Formula	Symmetry	Case	Functional	Remark	Highest optical phonon frequency at Γ [cm^-1]	experimental value
zinc-blende CdSe	F-43m	+1.5% uniaxial strain along [110]	r2SCAN meta-GGA	without LO-TO splitting	163	unstrained CdSe (zincblende, F-43m): zone-centre TO phonon 169 cm⁻¹ (300 K)
Ag2SiTe3	P21/c	-	DFT (PBEsol)	without LO-TO splitting	368	-
rhombohedral AuPt	R-3m	-	HSE06 hybrid DFT	without LO-TO splitting	166	-
tetragonal MgCr4	I4/m	-	r2SCAN meta-GGA	without LO-TO splitting	391	-
tetragonal BiIn3Te4	I4/mmm	-	HSE06 hybrid DFT	without LO-TO splitting	110	-
NiCuAl2	P-6m2	-	r2SCAN meta-GGA	without LO-TO splitting	351	-
tetragonal PbCdAs2	P-4m2	-	DFT (PBEsol)	without LO-TO splitting	198	-
tetragonal Al4Ir6VTa	I4/mmm	under uniaxial strain of +2.4% in the [001] direction	SevenNet-0 (machine-learned potential)	without LO-TO splitting	371	-
Co2N	Pnnm	+5.4% shear strain between [001] and [100]	DFT (PBEsol)	without LO-TO splitting	644	-
YNi4Ge	Cmmm	-	PET-OMat-S (machine-learned potential)	without LO-TO splitting	306	-
tetragonal In2Pb2O5	P4/mmm	in the Ba2In2O5 lattice	r2SCAN meta-GGA	without LO-TO splitting	663	-
monoclinic Al4AgMg	C2/m	-	HSE06 hybrid DFT	without LO-TO splitting	316	-
orthorhombic Bi6Ca4O13	Amm2	at 10 GPa	r2SCAN meta-GGA	without LO-TO splitting	722	-
tetragonal Li2PtCa	P4/mmm	-	BLYP	without LO-TO splitting	382	-
triclinic Sn3Ga3Au2CuZr3	P-1	under biaxial strain of -2% in the (010) plane	PET-MAD-S 1.6 (machine-learned potential)	without LO-TO splitting	237	-
rhombohedral AlV3Nb2	R-3m	-	HSE06 hybrid DFT	without LO-TO splitting	452	-
YNi3Zn2	P6/mmm	-	MACE-MPA-0 (machine-learned potential)	without LO-TO splitting	275	-
hexagonal InV3C2	P63/mmc	-	HSE06 hybrid DFT	without LO-TO splitting	709	-
WRh3Al4	Pmmm	-	HSE06 hybrid DFT	without LO-TO splitting	423	-
tetragonal Ga3LiAs2Te2	P-4m2	-	PET-OMat-S (machine-learned potential)	without LO-TO splitting	347	-
rhombohedral Ir3CoSb4Te4	R3	under biaxial strain of -1.2% in the (0001) plane	PET-OMat-S (machine-learned potential)	without LO-TO splitting	231	-
orthorhombic Zn3BeSe2Te2	Pmm2	at 4.5 GPa	DFT (PBEsol)	without LO-TO splitting	508	-
rhombohedral Mg2BaP2O8	R-3	-	DFT (PBEsol)	without LO-TO splitting	1146	-
epsilon-Ti2N	-	under biaxial strain of -2% in the (110) plane	r2SCAN meta-GGA	without LO-TO splitting	695	-
Cu2Al2SeSTe2	C2	+1.5% uniaxial strain along [010]	r2SCAN meta-GGA	without LO-TO splitting	381	-
monoclinic Au2InSb	Pm	under uniaxial strain of -0.75% in the [010] direction	HSE06 hybrid DFT	doubtful: it relaxed to a cell whose proportions differ from the given one's by over 8%; without LO-TO splitting	140	-
BaAgGa	P4/nmm	-	HSE06 hybrid DFT	without LO-TO splitting	140	-
cubic Pd7Co	Fm-3m	-	PET-OMat-S (machine-learned potential)	without LO-TO splitting	229	-
orthorhombic MgCaSrPAs	Cmc21	-	r2SCAN meta-GGA	without LO-TO splitting	338	-
trigonal ZnBeSeTe	P3m1	at 0.5 GPa	DFT (PBEsol)	without LO-TO splitting	515	-
tetragonal B3N2P	I-4m2	at 10 GPa	r2SCAN meta-GGA	without LO-TO splitting	1084	-
orthorhombic GaV	Cmcm	+1.5% biaxial strain in (001), no Poisson relaxation	CHGNet 0.3.0 (machine-learned potential)	without LO-TO splitting	231	-